Relaxed structures from a DFT study of Fe on Ga's site next to S on N's site in GaN (P63mc)

They can include metastable forms and reference structures, such as a clean host or a free molecule. Learned potentials proposed many of the starting structures, and made any amorphous part.

A periodic cell (FeGa149N149S, charge +1, net moment 5 μB), relaxed in HSE06:
300
Lattice="15.9242 0 0 -7.9621 13.7908 0 0 0 15.534" pbc="T T T"
S -0.001 1.839 1.871
N 6.388 1.845 1.947
N 9.535 1.845 1.947
N -3.2 7.368 1.947
N 3.199 7.368 1.947
N -4.774 10.094 1.947
N 4.773 10.094 1.947
N 3.24 1.837 1.951
N 12.683 1.837 1.951
N -1.619 4.646 1.951
N 1.618 4.646 1.951
N 4.777 4.597 1.953
N 7.961 4.6 1.95
N 11.146 4.597 1.953
N -0.001 7.362 1.953
N 6.372 7.353 1.95
N 9.551 7.353 1.95
N -1.594 10.113 1.95
N 1.592 10.113 1.95
N 7.961 10.112 1.953
N -6.341 12.824 1.951
N 6.34 12.824 1.951
N -3.179 12.867 1.953
N -0.001 12.872 1.95
N 3.178 12.868 1.953
Ga 4.831 0.914 2.591
Ga 7.961 0.917 2.59
Ga 11.092 0.914 2.591
Ga 3.193 3.682 2.598
Ga 6.374 3.681 2.588
Ga 9.549 3.681 2.588
Ga 12.73 3.682 2.598
Ga 4.783 6.438 2.588
Ga 7.961 6.435 2.588
Ga 11.14 6.438 2.588
Ga -1.616 6.485 2.591
Ga 1.615 6.485 2.591
Ga -3.184 9.195 2.59
Ga -0.001 9.202 2.588
Ga 3.182 9.195 2.59
Ga 6.37 9.187 2.588
Ga 9.553 9.187 2.588
Ga -4.746 11.907 2.591
Ga -1.586 11.947 2.588
Ga 1.584 11.947 2.588
Ga 4.745 11.907 2.591
Ga 7.961 11.942 2.598
Ga 1.826 0.784 2.68
Ga 14.097 0.784 2.68
Ga -0.001 3.948 2.679
N 4.783 0.918 4.544
N 7.961 0.917 4.541
N 11.14 0.918 4.544
N 3.183 3.677 4.548
N 6.37 3.677 4.54
N 9.553 3.677 4.54
N 12.74 3.676 4.548
N -1.595 6.441 4.544
N 1.594 6.441 4.544
N 4.777 6.436 4.54
N 7.961 6.435 4.541
N 11.146 6.436 4.54
N -3.184 9.194 4.541
N -0.001 9.196 4.54
N 3.183 9.194 4.541
N 6.368 9.193 4.54
N 9.555 9.193 4.54
N -4.774 11.947 4.544
N 4.773 11.947 4.544
N -1.591 11.951 4.54
N 1.59 11.951 4.54
N 7.961 11.953 4.548
N 1.617 0.905 4.579
N 14.306 0.905 4.579
N -0.001 3.706 4.579
Ga -0.001 1.839 5.165
Ga 3.209 1.847 5.207
Ga 6.376 1.841 5.182
Ga 9.547 1.841 5.182
Ga 12.714 1.847 5.207
Ga -1.612 4.614 5.207
Ga 1.611 4.614 5.207
Ga 4.784 4.601 5.179
Ga 7.961 4.598 5.178
Ga 11.139 4.601 5.179
Ga -3.191 7.36 5.182
Ga -0.001 7.361 5.181
Ga 3.189 7.36 5.182
Ga 6.37 7.354 5.178
Ga 9.552 7.354 5.178
Ga -4.776 10.106 5.182
Ga -1.592 10.113 5.179
Ga 1.591 10.113 5.179
Ga 4.775 10.106 5.182
Ga 7.961 10.105 5.179
Ga -6.365 12.846 5.207
Ga 6.364 12.846 5.207
Ga -3.18 12.868 5.181
Ga -0.001 12.87 5.18
Ga 3.179 12.868 5.181
N -0.001 1.839 7.118
N 3.189 1.84 7.146
N 6.371 1.84 7.132
N 9.552 1.84 7.132
N 12.734 1.84 7.146
N -1.597 4.6 7.147
N 1.596 4.6 7.146
N 4.779 4.598 7.129
N 7.961 4.597 7.13
N 11.144 4.598 7.129
N -3.187 7.356 7.132
N -0.001 7.356 7.131
N 3.186 7.356 7.132
N 6.369 7.355 7.13
N 9.553 7.355 7.13
N -4.778 10.111 7.132
N -1.593 10.113 7.131
N 1.592 10.113 7.131
N 4.777 10.111 7.132
N 7.961 10.11 7.129
N -6.369 12.866 7.146
N -3.184 12.87 7.131
N -0.001 12.871 7.131
N 3.183 12.87 7.131
N 6.368 12.866 7.146
Ga 1.592 0.919 7.769
Ga 4.785 0.915 7.771
Ga 7.961 0.918 7.768
Ga 11.138 0.915 7.771
Ga 14.331 0.919 7.769
Ga -0.001 3.677 7.769
Ga 3.193 3.682 7.773
Ga 6.371 3.679 7.768
Ga 9.552 3.679 7.768
Ga 12.73 3.682 7.773
Ga -1.594 6.444 7.771
Ga 1.593 6.444 7.771
Ga 4.779 6.437 7.768
Ga 7.961 6.435 7.767
Ga 11.144 6.437 7.768
Ga -3.185 9.194 7.768
Ga -0.001 9.196 7.767
Ga 3.183 9.194 7.768
Ga 6.369 9.191 7.768
Ga 9.554 9.191 7.768
Ga -4.771 11.946 7.771
Ga 4.769 11.946 7.771
Ga 7.961 11.942 7.773
Ga -1.591 11.951 7.767
Ga 1.59 11.951 7.767
N 1.591 0.919 9.725
N 4.782 0.916 9.719
N 7.961 0.918 9.719
N 11.141 0.916 9.719
N 14.332 0.919 9.725
N -0.001 3.677 9.725
N 3.19 3.681 9.719
N 6.37 3.678 9.719
N 9.553 3.678 9.719
N 12.733 3.681 9.719
N -1.593 6.441 9.719
N 1.592 6.441 9.719
N 4.777 6.436 9.719
N 7.961 6.435 9.719
N 11.146 6.436 9.719
N -3.185 9.194 9.719
N -0.001 9.195 9.719
N 3.184 9.194 9.719
N 6.369 9.193 9.719
N 9.554 9.193 9.719
N -4.773 11.949 9.719
N 4.771 11.949 9.719
N 7.961 11.945 9.719
N -1.592 11.951 9.719
N 1.591 11.951 9.719
Ga 3.195 1.842 10.341
Ga 12.728 1.842 10.341
Ga -1.601 4.604 10.341
Ga 1.6 4.604 10.341
Ga -6.368 12.86 10.341
Ga 6.367 12.86 10.341
Ga -0.001 1.838 10.355
Ga 6.372 1.84 10.355
Ga 9.551 1.84 10.355
Ga 4.782 4.6 10.357
Ga 7.961 4.598 10.355
Ga 11.141 4.6 10.357
Ga -3.188 7.357 10.355
Ga -0.001 7.359 10.355
Ga 3.187 7.357 10.355
Ga 6.37 7.354 10.355
Ga 9.553 7.354 10.355
Ga -4.777 10.11 10.355
Ga -1.593 10.113 10.354
Ga 1.591 10.113 10.354
Ga 4.776 10.11 10.355
Ga 7.961 10.107 10.357
Ga -3.182 12.869 10.355
Ga -0.001 12.871 10.354
Ga 3.181 12.869 10.355
N -0.001 1.838 12.336
N 3.202 1.845 12.292
N 6.373 1.841 12.307
N 9.55 1.841 12.307
N 12.721 1.845 12.292
N -1.608 4.608 12.292
N 1.606 4.608 12.292
N 4.779 4.598 12.31
N 7.961 4.598 12.308
N 11.144 4.598 12.31
N -3.189 7.357 12.307
N -0.001 7.356 12.308
N 3.188 7.357 12.307
N 6.37 7.354 12.308
N 9.553 7.354 12.308
N -4.778 10.109 12.307
N -1.593 10.113 12.307
N 1.591 10.113 12.307
N 4.777 10.109 12.307
N 7.961 10.11 12.31
N -6.367 12.853 12.292
N -3.184 12.87 12.308
N -0.001 12.871 12.307
N 3.183 12.87 12.308
N 6.366 12.853 12.292
Ga 1.634 0.895 12.884
Ga 4.788 0.917 12.94
Ga 7.961 0.918 12.94
Ga 11.135 0.917 12.94
Ga 14.289 0.895 12.884
Ga -0.001 3.726 12.884
Ga 3.189 3.68 12.939
Ga 6.372 3.678 12.943
Ga 9.551 3.678 12.943
Ga 12.734 3.68 12.939
Ga -1.597 6.446 12.94
Ga 1.596 6.446 12.94
Ga 4.779 6.437 12.943
Ga 7.961 6.435 12.942
Ga 11.144 6.437 12.943
Ga -3.184 9.194 12.94
Ga -0.001 9.196 12.942
Ga 3.183 9.194 12.94
Ga 6.369 9.191 12.943
Ga 9.554 9.191 12.943
Ga -4.771 11.943 12.94
Ga 4.769 11.943 12.94
Ga 7.961 11.946 12.939
Ga -1.591 11.95 12.942
Ga 1.589 11.95 12.942
N 1.651 0.885 14.843
N 14.272 0.885 14.843
N -0.001 3.745 14.843
N 4.79 0.917 14.894
N 7.961 0.917 14.892
N 11.133 0.917 14.894
N 3.182 3.676 14.899
N 6.369 3.678 14.897
N 9.554 3.678 14.897
N 12.741 3.676 14.899
N -1.598 6.448 14.894
N 1.596 6.448 14.894
N 4.778 6.435 14.897
N 7.961 6.435 14.895
N 11.145 6.435 14.897
N -3.183 9.195 14.892
N -0.001 9.196 14.895
N 3.182 9.195 14.892
N 6.37 9.193 14.897
N 9.553 9.193 14.897
N -4.77 11.942 14.894
N 4.768 11.942 14.894
N -1.591 11.951 14.895
N 1.59 11.951 14.895
N 7.961 11.955 14.899
Fe -0.001 1.839 15.113
Ga 3.204 1.837 15.523
Ga 6.378 1.84 15.527
Ga 9.545 1.84 15.527
Ga 12.719 1.837 15.523
Ga -1.602 4.615 15.523
Ga 1.6 4.615 15.523
Ga 4.78 4.599 15.532
Ga 7.961 4.599 15.531
Ga 11.143 4.599 15.532
Ga -3.191 7.361 15.527
Ga -0.001 7.361 15.529
Ga 3.19 7.361 15.527
Ga 6.371 7.354 15.531
Ga 9.552 7.354 15.531
Ga -4.775 10.104 15.527
Ga -1.593 10.113 15.53
Ga 1.591 10.113 15.53
Ga 4.774 10.104 15.527
Ga 7.961 10.109 15.532
Ga -6.359 12.855 15.523
Ga -3.18 12.868 15.529
Ga -0.001 12.871 15.53
Ga 3.179 12.868 15.529
Ga 6.358 12.855 15.523

A periodic cell (FeGa149N149S, net moment 4 μB), relaxed in HSE06:
300
Lattice="15.9242 0 0 -7.9621 13.7908 0 0 0 15.534" pbc="T T T"
S -0.001 1.841 1.864
N -3.201 7.368 1.95
N 3.2 7.368 1.95
N -4.774 10.093 1.95
N 4.772 10.093 1.95
N 3.243 1.838 1.956
N 6.389 1.846 1.95
N 9.534 1.846 1.95
N 12.68 1.838 1.956
N -1.621 4.647 1.955
N 1.62 4.647 1.955
N 4.779 4.598 1.954
N 7.961 4.601 1.952
N 11.144 4.598 1.954
N -0.001 7.363 1.953
N 6.372 7.354 1.952
N 9.55 7.354 1.952
N -1.593 10.113 1.952
N 1.592 10.112 1.952
N 7.961 10.112 1.953
N -6.34 12.823 1.952
N 6.338 12.823 1.952
N -3.178 12.867 1.953
N -0.001 12.872 1.952
N 3.177 12.867 1.953
Ga 4.826 0.916 2.59
Ga 7.961 0.918 2.591
Ga 11.096 0.916 2.59
Ga 3.189 3.682 2.593
Ga 6.373 3.682 2.587
Ga 9.55 3.682 2.587
Ga 12.734 3.682 2.592
Ga 4.782 6.437 2.587
Ga 7.961 6.436 2.588
Ga 11.141 6.437 2.587
Ga -1.615 6.479 2.588
Ga 1.613 6.479 2.588
Ga -3.184 9.194 2.59
Ga -0.001 9.2 2.586
Ga 3.183 9.194 2.59
Ga 6.371 9.189 2.587
Ga 9.552 9.189 2.587
Ga -4.75 11.911 2.589
Ga -1.587 11.948 2.587
Ga 1.585 11.948 2.587
Ga 4.748 11.911 2.589
Ga 7.961 11.947 2.591
Ga 1.805 0.796 2.67
Ga 14.118 0.796 2.67
Ga -0.001 3.924 2.669
N 4.786 0.918 4.545
N 7.961 0.917 4.543
N 11.137 0.918 4.545
N 3.184 3.678 4.548
N 6.371 3.677 4.541
N 9.552 3.677 4.541
N 12.739 3.678 4.548
N -1.596 6.444 4.544
N 1.595 6.444 4.544
N 4.777 6.437 4.541
N 7.961 6.436 4.542
N 11.146 6.437 4.541
N -3.184 9.195 4.543
N -0.001 9.196 4.541
N 3.182 9.195 4.543
N 6.368 9.193 4.541
N 9.555 9.193 4.541
N -4.772 11.946 4.544
N 4.771 11.946 4.544
N -1.591 11.95 4.541
N 1.589 11.95 4.541
N 7.961 11.953 4.546
N 1.62 0.904 4.58
N 14.303 0.904 4.58
N -0.001 3.71 4.582
Ga -0.001 1.839 5.155
Ga 3.207 1.846 5.203
Ga 6.375 1.841 5.182
Ga 9.547 1.841 5.182
Ga 12.716 1.846 5.203
Ga -1.61 4.613 5.202
Ga 1.609 4.613 5.202
Ga 4.782 4.6 5.177
Ga 7.961 4.598 5.179
Ga 11.141 4.6 5.177
Ga -3.19 7.359 5.182
Ga -0.001 7.36 5.179
Ga 3.189 7.359 5.182
Ga 6.37 7.355 5.178
Ga 9.553 7.355 5.178
Ga -4.776 10.107 5.182
Ga -1.592 10.113 5.179
Ga 1.591 10.113 5.179
Ga 4.775 10.107 5.182
Ga 7.961 10.108 5.177
Ga -6.365 12.849 5.202
Ga 6.364 12.849 5.202
Ga -3.18 12.868 5.18
Ga -0.001 12.87 5.18
Ga 3.179 12.868 5.18
N -0.001 1.838 7.113
N 3.19 1.841 7.144
N 6.371 1.84 7.132
N 9.552 1.84 7.132
N 12.733 1.841 7.144
N -1.598 4.601 7.144
N 1.596 4.601 7.144
N 4.78 4.599 7.128
N 7.961 4.598 7.131
N 11.142 4.599 7.128
N -3.188 7.356 7.132
N -0.001 7.357 7.13
N 3.186 7.356 7.132
N 6.37 7.355 7.13
N 9.553 7.355 7.13
N -4.778 10.111 7.132
N -1.593 10.113 7.131
N 1.592 10.113 7.131
N 4.777 10.111 7.132
N 7.961 10.109 7.128
N -6.369 12.865 7.143
N -3.183 12.87 7.13
N -0.001 12.871 7.131
N 3.182 12.87 7.13
N 6.368 12.865 7.144
Ga 1.59 0.92 7.765
Ga 4.784 0.916 7.77
Ga 7.961 0.919 7.769
Ga 11.139 0.916 7.77
Ga 14.332 0.92 7.765
Ga -0.001 3.676 7.765
Ga 3.192 3.682 7.771
Ga 6.371 3.679 7.769
Ga 9.552 3.679 7.769
Ga 12.731 3.682 7.771
Ga -1.594 6.443 7.771
Ga 1.592 6.443 7.771
Ga 4.778 6.437 7.769
Ga 7.961 6.436 7.768
Ga 11.145 6.437 7.769
Ga -3.185 9.194 7.769
Ga -0.001 9.195 7.769
Ga 3.184 9.194 7.769
Ga 6.369 9.192 7.768
Ga 9.554 9.192 7.768
Ga -4.772 11.948 7.771
Ga 4.77 11.948 7.771
Ga 7.961 11.943 7.771
Ga -1.592 11.951 7.769
Ga 1.59 11.951 7.769
N 1.592 0.919 9.717
N 4.783 0.916 9.716
N 7.961 0.918 9.719
N 11.14 0.916 9.716
N 14.331 0.919 9.717
N -0.001 3.676 9.716
N 3.191 3.681 9.714
N 6.37 3.678 9.72
N 9.553 3.678 9.72
N 12.732 3.681 9.714
N -1.593 6.441 9.717
N 1.592 6.441 9.717
N 4.778 6.436 9.72
N 7.961 6.436 9.72
N 11.145 6.436 9.72
N -3.185 9.194 9.719
N -0.001 9.194 9.72
N 3.183 9.194 9.719
N 6.369 9.193 9.72
N 9.554 9.193 9.72
N -4.772 11.948 9.717
N 4.771 11.948 9.717
N 7.961 11.945 9.714
N -1.592 11.951 9.72
N 1.591 11.951 9.72
Ga 3.193 1.842 10.341
Ga 12.73 1.842 10.341
Ga -1.599 4.6 10.344
Ga 1.597 4.6 10.344
Ga -6.369 12.864 10.342
Ga 6.368 12.864 10.342
Ga -0.001 1.839 10.363
Ga 6.371 1.839 10.356
Ga 9.552 1.839 10.356
Ga 4.779 4.598 10.359
Ga 7.961 4.597 10.357
Ga 11.144 4.598 10.359
Ga -3.186 7.355 10.357
Ga -0.001 7.356 10.358
Ga 3.185 7.355 10.357
Ga 6.369 7.355 10.357
Ga 9.554 7.355 10.357
Ga -4.777 10.111 10.357
Ga -1.593 10.113 10.357
Ga 1.591 10.113 10.357
Ga 4.776 10.111 10.357
Ga 7.961 10.11 10.359
Ga -3.183 12.87 10.358
Ga -0.001 12.871 10.357
Ga 3.182 12.87 10.358
N -0.001 1.836 12.322
N 3.206 1.848 12.283
N 6.374 1.841 12.306
N 9.549 1.841 12.306
N 12.716 1.848 12.283
N -1.61 4.607 12.285
N 1.608 4.607 12.285
N 4.78 4.599 12.31
N 7.961 4.598 12.309
N 11.143 4.599 12.31
N -3.189 7.357 12.307
N -0.001 7.354 12.309
N 3.187 7.357 12.307
N 6.37 7.355 12.308
N 9.553 7.355 12.308
N -4.777 10.108 12.307
N -1.592 10.113 12.308
N 1.591 10.113 12.308
N 4.776 10.108 12.307
N 7.961 10.111 12.31
N -6.367 12.851 12.285
N -3.184 12.871 12.309
N -0.001 12.871 12.308
N 3.183 12.871 12.309
N 6.365 12.851 12.285
Ga 1.633 0.899 12.903
Ga 4.784 0.921 12.944
Ga 7.961 0.919 12.943
Ga 11.139 0.921 12.944
Ga 14.289 0.899 12.903
Ga -0.001 3.718 12.92
Ga 3.184 3.678 12.942
Ga 6.37 3.678 12.945
Ga 9.553 3.678 12.945
Ga 12.739 3.678 12.942
Ga -1.596 6.437 12.945
Ga 1.595 6.437 12.945
Ga 4.778 6.436 12.945
Ga 7.961 6.436 12.944
Ga 11.145 6.436 12.945
Ga -3.185 9.193 12.943
Ga -0.001 9.192 12.945
Ga 3.183 9.193 12.943
Ga 6.369 9.193 12.944
Ga 9.554 9.193 12.944
Ga -4.775 11.946 12.944
Ga 4.774 11.946 12.944
Ga -1.592 11.951 12.944
Ga 1.591 11.951 12.944
Ga 7.961 11.954 12.94
N 1.726 0.853 14.823
N 14.196 0.852 14.823
N -0.001 3.791 14.829
N 4.807 0.918 14.896
N 7.961 0.917 14.894
N 11.116 0.918 14.896
N 3.185 3.678 14.9
N 6.371 3.681 14.899
N 9.552 3.681 14.899
N 12.738 3.678 14.9
N 4.78 6.437 14.898
N 7.961 6.437 14.896
N 11.143 6.437 14.898
N -1.604 6.454 14.896
N 1.603 6.454 14.896
N -3.183 9.193 14.894
N -0.001 9.195 14.897
N 3.182 9.193 14.894
N 6.371 9.192 14.898
N 9.552 9.192 14.898
N -4.762 11.928 14.895
N -1.589 11.949 14.897
N 1.588 11.949 14.897
N 4.76 11.928 14.895
N 7.961 11.957 14.899
Fe -0.002 1.759 15.112
Ga 3.204 1.831 15.52
Ga 6.38 1.841 15.529
Ga 9.542 1.841 15.529
Ga 12.719 1.831 15.52
Ga -1.578 4.601 15.517
Ga 1.576 4.601 15.517
Ga 4.775 4.597 15.531
Ga 7.961 4.6 15.532
Ga 11.148 4.597 15.531
Ga -3.19 7.359 15.528
Ga -0.001 7.354 15.525
Ga 3.188 7.359 15.528
Ga 6.371 7.355 15.532
Ga 9.552 7.355 15.532
Ga -4.773 10.103 15.528
Ga -1.593 10.111 15.529
Ga 1.591 10.111 15.529
Ga 4.772 10.103 15.528
Ga 7.961 10.117 15.53
Ga -6.351 12.868 15.517
Ga -3.182 12.87 15.526
Ga -0.001 12.871 15.529
Ga 3.18 12.87 15.526
Ga 6.35 12.868 15.517

A periodic cell (FeGa149N149S, charge +1, net moment 5 μB), relaxed in DD-r2SCAN (18.4% exact exchange):
300
Lattice="15.8551 0 0 -7.9275 13.7309 0 0 0 15.4707" pbc="T T T"
S -0.001 1.831 1.866
N 3.225 1.829 1.943
N 6.359 1.838 1.939
N 9.493 1.838 1.939
N 12.627 1.829 1.943
N -1.613 4.626 1.943
N 1.611 4.626 1.943
N 4.756 4.578 1.944
N 7.926 4.581 1.942
N 11.096 4.578 1.944
N -3.188 7.336 1.939
N -0.001 7.331 1.945
N 3.185 7.336 1.939
N 6.344 7.322 1.942
N 9.509 7.322 1.942
N -4.754 10.05 1.939
N 4.752 10.05 1.939
N -1.588 10.069 1.942
N 1.585 10.069 1.942
N 7.926 10.069 1.944
N -6.314 12.768 1.943
N -3.166 12.812 1.945
N -0.001 12.816 1.942
N 3.163 12.812 1.945
N 6.311 12.768 1.943
Ga 4.81 0.911 2.581
Ga 7.926 0.914 2.579
Ga 11.042 0.911 2.581
Ga 3.178 3.667 2.587
Ga 6.346 3.666 2.577
Ga 9.507 3.666 2.577
Ga 12.674 3.667 2.587
Ga 4.761 6.41 2.577
Ga 7.926 6.408 2.578
Ga 11.091 6.41 2.577
Ga -1.61 6.458 2.581
Ga 1.607 6.458 2.581
Ga 6.342 9.148 2.577
Ga 9.51 9.148 2.577
Ga -3.171 9.155 2.579
Ga -0.001 9.163 2.578
Ga 3.168 9.155 2.579
Ga -4.726 11.855 2.581
Ga -1.579 11.896 2.578
Ga 1.577 11.896 2.578
Ga 4.724 11.855 2.581
Ga 7.926 11.89 2.587
Ga 1.818 0.781 2.669
Ga 14.034 0.781 2.669
Ga -0.001 3.932 2.669
N 4.761 0.915 4.525
N 7.926 0.914 4.523
N 11.091 0.915 4.525
N 3.168 3.661 4.529
N 6.341 3.661 4.521
N 9.511 3.661 4.521
N 12.684 3.661 4.529
N -1.589 6.414 4.525
N 1.586 6.414 4.525
N 4.755 6.409 4.521
N 7.926 6.408 4.522
N 11.097 6.409 4.521
N -3.171 9.155 4.523
N -0.001 9.156 4.521
N 3.168 9.155 4.523
N 6.34 9.154 4.521
N 9.512 9.154 4.521
N -4.754 11.895 4.525
N -1.585 11.899 4.521
N 1.582 11.899 4.521
N 4.751 11.895 4.525
N 7.926 11.902 4.529
N 1.609 0.901 4.56
N 14.243 0.901 4.56
N -0.001 3.69 4.56
Ga -0.001 1.831 5.145
Ga 3.194 1.839 5.186
Ga 6.348 1.833 5.161
Ga 9.505 1.833 5.161
Ga 12.658 1.839 5.186
Ga -1.606 4.594 5.186
Ga 1.603 4.594 5.186
Ga 4.762 4.581 5.157
Ga 7.926 4.579 5.157
Ga 11.09 4.581 5.157
Ga -3.178 7.328 5.161
Ga -0.001 7.33 5.16
Ga 3.175 7.328 5.161
Ga 6.342 7.322 5.157
Ga 9.51 7.322 5.157
Ga -4.756 10.062 5.161
Ga -1.586 10.07 5.158
Ga 1.583 10.07 5.158
Ga 4.754 10.062 5.161
Ga 7.926 10.061 5.157
Ga -6.339 12.79 5.186
Ga -3.167 12.812 5.16
Ga -0.001 12.815 5.158
Ga 3.164 12.812 5.16
Ga 6.336 12.791 5.186
N -0.001 1.831 7.09
N 3.174 1.833 7.117
N 6.342 1.832 7.102
N 9.51 1.832 7.102
N 12.678 1.833 7.117
N -1.591 4.58 7.117
N 1.588 4.58 7.117
N 4.758 4.579 7.099
N 7.926 4.578 7.1
N 11.094 4.579 7.099
N -3.174 7.324 7.102
N -0.001 7.325 7.101
N 3.171 7.324 7.102
N 6.341 7.323 7.1
N 9.511 7.323 7.1
N -4.758 10.067 7.102
N -1.587 10.069 7.101
N 1.584 10.069 7.101
N 4.755 10.067 7.102
N 7.926 10.066 7.099
N -6.343 12.811 7.117
N -3.171 12.815 7.101
N -0.001 12.816 7.101
N 3.168 12.815 7.101
N 6.34 12.811 7.117
Ga 1.584 0.916 7.738
Ga 4.763 0.912 7.739
Ga 7.926 0.915 7.737
Ga 11.089 0.912 7.739
Ga 14.268 0.916 7.738
Ga -0.001 3.661 7.738
Ga 3.178 3.667 7.742
Ga 6.343 3.663 7.736
Ga 9.509 3.663 7.736
Ga 12.674 3.667 7.742
Ga -1.588 6.417 7.739
Ga 1.585 6.417 7.739
Ga 4.757 6.409 7.736
Ga 7.926 6.408 7.735
Ga 11.095 6.409 7.736
Ga -3.172 9.155 7.737
Ga -0.001 9.157 7.736
Ga 3.169 9.155 7.737
Ga 6.341 9.151 7.736
Ga 9.512 9.151 7.736
Ga -4.751 11.895 7.739
Ga -1.585 11.899 7.736
Ga 1.582 11.899 7.736
Ga 4.748 11.895 7.739
Ga 7.926 11.89 7.742
N 1.583 0.916 9.686
N 4.761 0.913 9.679
N 7.926 0.915 9.679
N 11.092 0.913 9.679
N 14.269 0.916 9.686
N -0.001 3.661 9.686
N 3.175 3.665 9.679
N 6.341 3.662 9.679
N 9.511 3.662 9.679
N 12.677 3.665 9.679
N -1.587 6.414 9.679
N 1.584 6.414 9.679
N 4.756 6.408 9.679
N 7.926 6.408 9.679
N 11.096 6.408 9.679
N -3.172 9.154 9.679
N -0.001 9.155 9.679
N 3.169 9.154 9.679
N 6.341 9.153 9.679
N 9.512 9.153 9.679
N -4.753 11.897 9.679
N -1.586 11.9 9.679
N 1.583 11.9 9.679
N 4.75 11.897 9.679
N 7.926 11.894 9.679
Ga -0.001 1.831 10.315
Ga 3.18 1.835 10.299
Ga 6.344 1.832 10.312
Ga 9.508 1.832 10.312
Ga 12.672 1.835 10.299
Ga -1.596 4.585 10.299
Ga 1.593 4.585 10.299
Ga 4.76 4.58 10.315
Ga 7.926 4.578 10.313
Ga 11.092 4.58 10.315
Ga -3.175 7.326 10.312
Ga -0.001 7.327 10.313
Ga 3.172 7.326 10.312
Ga 6.342 7.323 10.313
Ga 9.511 7.323 10.313
Ga -4.757 10.066 10.312
Ga -1.586 10.07 10.312
Ga 1.584 10.07 10.312
Ga 4.754 10.066 10.312
Ga 7.926 10.063 10.315
Ga -6.341 12.804 10.299
Ga -3.169 12.814 10.313
Ga -0.001 12.815 10.312
Ga 3.166 12.814 10.313
Ga 6.338 12.804 10.299
N 3.188 1.838 12.241
N 12.665 1.838 12.241
N -1.602 4.589 12.241
N 1.599 4.589 12.241
N -6.34 12.797 12.241
N 6.338 12.797 12.241
N -0.001 1.831 12.288
N 6.344 1.833 12.256
N 9.508 1.833 12.256
N 4.758 4.579 12.259
N 7.926 4.578 12.257
N 11.095 4.579 12.259
N -3.176 7.326 12.256
N -0.001 7.325 12.257
N 3.173 7.326 12.256
N 6.342 7.323 12.257
N 9.511 7.323 12.257
N -4.758 10.065 12.256
N -1.587 10.07 12.256
N 1.584 10.07 12.256
N 4.755 10.065 12.256
N 7.926 10.067 12.259
N -3.171 12.815 12.257
N -0.001 12.815 12.256
N 3.168 12.815 12.257
Ga 1.628 0.89 12.832
Ga 14.225 0.89 12.832
Ga -0.001 3.712 12.832
Ga 4.767 0.914 12.887
Ga 7.926 0.914 12.888
Ga 11.086 0.914 12.887
Ga 3.175 3.665 12.886
Ga 6.343 3.663 12.89
Ga 9.509 3.663 12.89
Ga 12.678 3.665 12.886
Ga -1.591 6.419 12.887
Ga 1.588 6.419 12.887
Ga 4.757 6.41 12.89
Ga 7.926 6.408 12.89
Ga 11.095 6.41 12.89
Ga -3.171 9.155 12.887
Ga -0.001 9.157 12.889
Ga 3.169 9.155 12.887
Ga 6.34 9.151 12.89
Ga 9.512 9.151 12.89
Ga -4.751 11.891 12.887
Ga -1.585 11.899 12.889
Ga 1.582 11.899 12.889
Ga 4.748 11.891 12.887
Ga 7.926 11.894 12.886
N 1.647 0.879 14.78
N 4.769 0.913 14.833
N 7.926 0.913 14.831
N 11.083 0.913 14.833
N 14.205 0.879 14.78
N -0.001 3.735 14.78
N 3.167 3.66 14.838
N 6.341 3.663 14.836
N 9.511 3.663 14.836
N 12.685 3.66 14.838
N -1.592 6.421 14.833
N 1.589 6.421 14.833
N 4.756 6.408 14.836
N 7.926 6.408 14.834
N 11.096 6.408 14.836
N -3.17 9.155 14.831
N -0.001 9.157 14.834
N 3.168 9.155 14.831
N 6.341 9.153 14.836
N 9.511 9.153 14.836
N -4.749 11.889 14.833
N -1.585 11.899 14.834
N 1.582 11.899 14.834
N 4.746 11.889 14.833
N 7.926 11.903 14.838
Fe -0.001 1.831 15.049
Ga 3.191 1.829 15.46
Ga 6.35 1.833 15.464
Ga 9.503 1.833 15.464
Ga 12.661 1.829 15.46
Ga -1.596 4.597 15.46
Ga 1.593 4.597 15.46
Ga 4.759 4.579 15.469
Ga 7.926 4.58 15.468
Ga 11.093 4.579 15.469
Ga -3.179 7.33 15.464
Ga -0.001 7.33 15.466
Ga 3.176 7.33 15.464
Ga 6.343 7.322 15.468
Ga 9.509 7.322 15.468
Ga -4.755 10.061 15.464
Ga -1.586 10.07 15.467
Ga 1.584 10.07 15.467
Ga 4.752 10.061 15.464
Ga 7.926 10.065 15.469
Ga -6.331 12.798 15.46
Ga -3.167 12.812 15.466
Ga -0.001 12.815 15.467
Ga 3.164 12.812 15.466
Ga 6.328 12.798 15.46
